Calculated properties

Compound; Space group; System; Method; Remark; Result
CuO4W; P21/c; (0 0 1) slab, 7.9-Å-thick slab; DFT-PBEsol; not the ground state; surface energy 0.76 J/m²
AlCu4In3O8; C2/m; point defect O_i (q = 0), 32-atom supercell; GAM; -; "net spin moment of the cell 2 μB; largest spin moment on one atom 0.471 μB"
LiP; P21/c; (0 1 0) slab, 4.9-Å-thick slab; HSEsol; -; electron affinity 4.03 eV
Sn2Si3C2Ge3; C2; Pb substituting for Sn, 1 in 6; DFT-PBEsol; -; substitution energy 0.77 eV